DFT results

Q: What does HISS give for the C_Ga defect near the interface of Si3N4 with the polar faces of GaN (interface 1 (Si3N4 on Ga-polar GaN(0001)), 3.7 Å into the GaN) (remark: one site in one model; shallow levels aren't counted)?
A: The stable charge with the Fermi level at the VBM of GaN is 2 e and the stable charge with the Fermi level at the CBM of GaN is 0.00 e.